When an S atom (bonded to 2 C, and to Ta of the surface) of intact adsorbed thiophene on bare cubic TaN(100), distorted (coverage 0.65 per nm²) is calculated with PBEsol ΔSCF on r2SCAN+rVV10 geometries (remark: not checked against measurements; the thin slab distorts; the surface is metastable, as it has a lower form; the slab is probably too thin, so it may be 0.4 eV off), the core-level S 2p3/2 binding-energy shift (relative to S bonded to 2 C in gaseous thiophene, after adding the adsorbate-free surface's work function) is -2.99 eV.

When an S atom (bonded to H and C, and to Ge of the surface) of intact adsorbed MeSH on bare Ge(100) in the p(2×2) buckled-dimer reconstruction (coverage 0.78 per nm²) is calculated with PBEsol ΔSCF on r2SCAN+rVV10 geometries (remark: not checked against measurements; less sure, as electrons probably drifted into a level that the hole pulls down), the core-level S 2p3/2 binding-energy shift (relative to S bonded to H and C in gaseous MeSH) is -0.59 eV.

We ran r2SCAN ΔSCF on r2SCAN+rVV10 geometries on an S atom (bonded to 2 H, and to Hf of the surface; donating an H bond to O) of intact adsorbed H2S on HfO₂(001) (monoclinic, aminated, 3.8 bridging NH₂ + 3.8 bridging OH per nm²) (coverage 0.95 per nm²) (remark: not checked against measurements; the surface is metastable, as it has a lower form) and found that its S 2p3/2 core-level shift with respect to S bound to 2 H atoms in gaseous H₂S is -1.74 eV, its S 2p3/2 BE shift, initial-state part (reference: S bonded to 2 H in gas-phase H₂S) is 0.18 eV and its final-state contribution to the S 2p3/2 core-level shift relative to S bonded to 2 H in gas-phase H₂S is -1.92 eV.

We ran r2SCAN ΔSCF on r2SCAN+rVV10 geometries on an S atom (in F2S, which has no bond to the surface; bonded to 2 F; accepting an H bond from O) of reacted SF4 (split into F2S (with no bond to the surface) and 2 × F (on Si)) on Si(100)-(2×1) with every dimer capped by one OH and one H, the OH groups aligned on one side of the row (coverage 0.85 per nm²) (remark: not checked against measurements; the surface is metastable, as it has a lower form; other products may be lower; less sure, as electrons probably drifted into a level that the hole pulls down; a charge-transfer final state, so the main line may lie higher) and found that its S 2p3/2 core-level shift with respect to S bound to 4 F atoms in gaseous SF₄ is -7.00 eV and its final-state contribution to the S 2p3/2 core-level shift relative to S bonded to 4 F in gas-phase SF₄ is -3.31 eV.

When an S atom (bonded to H and C, and to 2 Co of the surface) of intact adsorbed PhSH on pristine Co(0001) (coverage 1.19 per nm²) is calculated with PBEsol ΔSCF on r2SCAN+rVV10 geometries (remark: not checked against measurements; at best metastable, as a reacted form is lower), the core-level S 2p3/2 binding-energy shift (relative to S bonded to H and C in gaseous PhSH, after adding the adsorbate-free surface's work function) is -0.39 eV.